Crystal  Symmetry  Case  Method  Remark  Result
LaMnGe  P4/nmm  -  SevenNet-0 (machine-learned potential)  -  softest optical mode frequency at q = 0 (negative if unstable) 49.44 cm^-1
MoMn2Al  Fm-3m  -  PBEsol+DMFT  -  largest screened d-shell local moment in the paramagnetic phase 1.343 Bohr magnetons; maximum short-time (τ = 0) d-shell moment 2.436 Bohr magnetons; quasiparticle mass enhancement factor m*/mb 2.580
cubic cadmium sulfide  F-43m  +6.75% shear strain between [001] and [110]  PBEsol+D3(BJ)  -  E_strained − E_unstrained 8.637 meV per atom; σ_shear 1.707 GPa
ordered CaS0.5Se0.5  R-3m  -1.5% uniaxial strain along [0001]  HSE06  -  calculated Eg 3.14 eV
Mg3ZnO2S2  Pmm2  -  HISS  doubtful  directional harmonic mean hole mass ⟨1/mh*⟩⁻¹ 0.543 m0
KCa2InCl6  R3  -  r2SCAN  -  calculated lowest direct bandgap 4.142 eV
Rb2AuF  R-3m  -  SevenNet-l3i5 (machine-learned potential)  -  elastic stiffness constant C44 7.78 GPa; Hill-averaged Poisson ratio 0.310; longitudinal acoustic velocity (polycrystalline average) 2.096 km s⁻¹; polycrystalline shear wave velocity 1.101 km s⁻¹; Debye temperature from elastic constants 113.3 K
CuInSn2O6  R3  -  PBEsol  -  elastic stiffness constant C44 38.75 GPa; Hill-averaged Poisson ratio 0.328; longitudinal acoustic velocity (polycrystalline average) 5.381 km s⁻¹; polycrystalline shear wave velocity 2.725 km s⁻¹; Debye temperature from elastic constants 393.1 K